Calculated properties

α-quartz silica [P3221, no. 154], hafnium-vacancy pair (Hf_{Si}–V_{O}), charge -1, spin 1/2, about C1 symmetry, nucleus: O with 2 Si at 1.59 to 1.68 Å, 3.82 Å from the atom with the most spin by HSE06 (remark: a lower, rearranged state exists) => spin-up minus spin-down p occupation in the atom's PAW sphere 0.008 electrons
one Ta atom on free-standing pristine monolayer 1T-SnS2 by r²SCAN+rVV10 (remark: this method missed its lab check; may not be converged; a lower state that displaces an atom of the sheet isn't counted) => E_bind at the most favourable binding site, free-atom reference, positive when bound 8.96 eV, energy of the Ta atom at its global minimum site, bulk Ta as reference -0.65 eV
InGaZnO4 in the R3m structure with 25% Lu occupancy of the Ga positions (dopant density 3.1×10²¹ cm⁻³), crystal with separate Ga and Zn layers, neutral dopants in a periodic supercell, undoped r2SCAN lattice parameters, without SOC by HSE06 on r²SCAN geometries (remark: not checked against measurements) => doping-induced valence band edge shift (aligned at the host cores) 0.007 eV, band-unfolding weight of the VBM state 96 %, atom-projected weight of Lu at the valence band edge EV 0.7 %, EC(doped) − EC(undoped) with the host cores aligned 0.173 eV, retained spectral weight at the conduction band minimum (CBM) 94 %, percentage contribution of lutetium to the conduction band minimum (CBM) 2.8 %
clean tungsten (110) surface, reaction Hf(NMe2)4 → Hf(NMe2)3* + NMe2* (Hf(NMe2)4 = tetrakis(dimethylamido)hafnium) at a full inhibitor layer of ethanol (bound by EtOH → C2H5O* + ½ H2; 6.7 per nm²), surface cell area 1.48 nm², p = 10 Pa by transition-state theory on rev-vdW-DF2//r²SCAN+rVV10 (remark: not checked against measurements; a higher saddle may lie on the way; the inhibitors move aside, over an unknown barrier; with estimated vibrations) => log k (base 10, k in s⁻¹) for the surface reaction from the adsorbed state at 250 °C -30.4
cubic diamond (carbon), substitutional chlorine (Cl_{C}), q = +2, spin S = 1/2 by r²SCAN => on-site IFC of Cl (softest axis) 26.9 eV/Å², middle eigenvalue of the on-site force-constant matrix of Cl 30.6 eV/Å², maximum principal value of the onsite force-constant tensor Φii of the chlorine atom 30.6 eV/Å²
Ti(OiPr)4 adsorbed on bare monoclinic ZrO2(-111), intact molecule, surface coverage 0.56 nm^-2 by r²SCAN+rVV10 (remark: at best metastable, as a reacted form is lower in r2SCAN+rVV10) => E_def(surface) 0.54 eV, deformation energy of the adsorbate 1.17 eV, adsorbate-surface interaction energy E_int at the adsorbed geometry -5.47 eV, ΔEc,nl on adsorption (nonlocal dispersion term) -1.13 eV
Si(100)-p(2×2) (clean, buckled dimers), Cl atom (bonded to Al) of intact adsorbed AlCl3, adsorption density 0.85 nm⁻² by PBEsol ΔSCF on r²SCAN+rVV10 geometries (remark: its lab check passed, but had no case like this) => Cl 2p3/2 XPS binding energy referred to the vacuum level of the surface before adsorption and calibrated to a single measured peak 204.46 eV
pair of neutral Ne and Cd atoms in vacuum, unrestricted formalism, lowest electronic state obtained by scalar-relativistic r²SCAN => net number of unpaired spins at a separation of 0.5 Å 2, net number of unpaired spins at a separation of 0.6 Å 2, net number of unpaired spins at a separation of 0.7 Å 2, net number of unpaired spins at a separation of 0.8 Å 2, net number of unpaired spins at a separation of 0.9 Å 2, net number of unpaired spins at a separation of 1 Å 2
gaseous hexafluoroacetylacetone (enol) (Hhfac), O atom (bonded to H and C; donating an H bond to O), single molecule in vacuum by HSE06 ΔSCF on r²SCAN+rVV10 geometries => O 1s core ionization energy (vacuum-level reference, calibrated using one measured peak) 540.41 eV, O 1s chemical shift referenced to the oxygen atom bonded to 2 H in the free H2O molecule 0.51 eV
cubic molybdenum [Im-3m, no. 229], interstitial phosphorus (P_{i}), ground-state configuration, P adjacent to 6 Mo, P2 gas as the P reservoir by PBEsol on rescaled r²SCAN geometries (remark: not checked against measurements) => dissolution energy neglecting zero-point vibrations 2.66 eV, zero-point-corrected dissolution energy (zero-point term from r²SCAN) 2.72 eV
polar orthorhombic (Pca21) HfO2 with Ca on 3.12% of the cation sites and compensating vacancies on 1.56% of the O sites, uniform switching with polar-spacer interchange, (111) film, ε_biax = +2%, one quasirandom Hf31CaO63 cell by LDA (remark: not checked against measurements; the band's highest image may be no saddle; another path to the same state is lower) => switching barrier Eb 98.5 meV per formula unit
aqueous species Al(C2H3O2)(OH)(H2O)4⁺, octahedral, singlet, ligand bound by 1 carboxyl O; ligand, in any protonation state: acetate by B3LYP-D4/C-PCM with no outer waters => r(Al–O_carboxyl) 1.872 Å, Al–O distance to the hydroxido ligand 1.774 Å, r_min(Al–O_water) 1.935 Å, d_max(Al–OH2) 1.984 Å
V_O near the a-SiO2/a-InGaZnO4 interface, model 2, 5.4 Å into the amorphous SiO2 from interface 1, total charge 0, reaction: Si-Si + NH3 → Si-NH2 + H-Si by r²SCAN + transition-state theory with a kT/h prefactor (remark: one path at one site in one model; not checked against measurements) => log10 of the zero-point-energy-corrected forward reaction frequency in Hz (s⁻¹) at 125 °C -17.0, log10 of the zero-point-energy-corrected forward reaction frequency in Hz (s⁻¹) at 400 °C -4.6, log10(k_reverse [s⁻¹]) at 125 °C, incl. ZPE -11.2, log10(k_reverse [s⁻¹]) at 400 °C, incl. ZPE -1.1
gas-phase reaction Sb(NHMe)3 → SbH(NHMe)2 + HN=CH2 by CCSD(T)//PBE0-D3(BJ) (remark: not checked against measurements) => reaction enthalpy at 298 K 115.8 kJ/mol
trigonal lanthanum oxide [P-3m1, no. 164], A-type structure, in tension along [10-10], other stresses relaxed by r²SCAN => Young's modulus E in the linear elastic regime 85 GPa
gallium nitride, substitutional iron impurity at the gallium site (Fe_{Ga}), net magnetization 5 μB (q = 0), 4 μB (q = -1) by DD-r²SCAN + one-dimensional multiphonon theory with HSE06 coupling (remark: this level is far from its measurements; other routes probably dominate; such values missed their lab check badly, and real capture can be far faster) => σn(T = 300 K) for direct multiphonon capture of an electron at a defect of charge 0 4.6e-20 cm²
V [Im-3m], interstitial C, most stable site, C next to 6 V, C taken from CH4 with release of H2 by r²SCAN (remark: this method missed its lab check on heats of solution; run without spin, though r2SCAN would give the crystal moments) => dissolution energy neglecting zero-point vibrations 0.10 eV, dissolution energy including zero-point vibrational energy -0.45 eV
fivefold site on the (100) surface of ScF3, reaction Sc* + 3 F* + 2 CH4(g) → Sc vacancy + ScF(CH3)2(g) + 2 HF(g) at a top Sc atom (originally bonded to 5 F), 1.62 nm² supercell by HSE06-D3(BJ)//r²SCAN+rVV10 (remark: r2SCAN+rVV10 missed its lab check on which materials etch; the vacancy's form may be peculiar to r2SCAN+rVV10) => total reaction energy per atom removed 10.96 eV
monoclinic HfO2 [P21/c], Si on Hf's site next to interstitial O, charge +1, spin 1/2, about C1 symmetry, nucleus: O with 1 Si at 1.77 Å and 2 Hf at 2.08 to 2.18 Å, 2.28 Å from the atom with the most spin by HSE06 => isotropic ¹⁷O HFCC -16.3 MHz, ¹⁷O anisotropic hfi parameter (A∥ − a)/2 -14.7 MHz, eQV_zz/h at the ¹⁷O nucleus -3.19 MHz, nuclear quadrupole coupling asymmetry η 0.14, net unpaired spin inside the atomic Voronoi polyhedron 0.083 electrons, s-orbital spin population in the atom's PAW sphere 0.003 electrons
zinc oxide, oxygen–zinc divacancy (V_{O}–V_{Zn}), charge +1, spin 1/2, about C1 symmetry, nucleus: O with 3 Zn at 1.88 to 1.90 Å, 3.48 Å from the atom with the most spin by HSE06 => spin-up minus spin-down p occupation in the atom's PAW sphere 0.017 electrons
indium phosphide, substitutional silver impurity at the indium site (Ag_{In}), q = -2 by PBEsol => d(Ag–P) for the 4 closest P atoms 2.45 Å, Ag–P stretching force constant for the 4 nearest P neighbors 3.8 eV/Å²
amorphous In-Zn oxide (In:Zn = 1:3), In atom (neighbours O at 2.07, 2.14, 2.15, 2.18 and 2.28 Å; H at 2.30 Å; nearest metal Zn at 2.97 Å; 2.3 Å from the defect) at an O vacancy holding two H (charge +1; as two H on metals; the missing O was bonded to 1 In and 3 Zn; nearest metals Zn at 1.9 Å, Zn at 2.1 Å, Zn at 2.2 Å, In at 2.4 Å and Zn at 3.0 Å) by r²SCAN (remark: a learned potential made the glass; the structure isn't a minimum in HSE06; this method's Ga and In couplings were 30 to 70% too small in two measured radicals; the isotropic part lacks core polarization; this form is never the stable one in HSE06) => isotropic hyperfine parameter a for In-115 -22.9 MHz, ¹¹⁵In A-tensor principal value (smallest by absolute value) -18.0 MHz, A_mid(¹¹⁵In) (hyperfine principal value of intermediate magnitude) -24.9 MHz, largest-magnitude principal value of the ¹¹⁵In hyperfine tensor -25.8 MHz
single In atom on a suspended 1T-PtSe2 monolayer containing a single Pt vacancy, adsorption from the upper side, 47 sheet atoms per supercell by HSE06+rVV10 on r²SCAN+rVV10 geometries => absolute HOMO level on the vacuum scale, atom side -5.09 eV, LUMO energy relative to the vacuum level on the atom's side -4.22 eV
CH2CH on the (0001) surface of ruthenium by rev-vdW-DF2 => shortest C–Ru bond length between adsorbate and surface 2.04 Å, shortest H–Ru bond length between adsorbate and surface 1.86 Å, r_max(C–H), adsorbate-internal bonds 1.20 Å, C–C bond length in the adsorbate 1.43 Å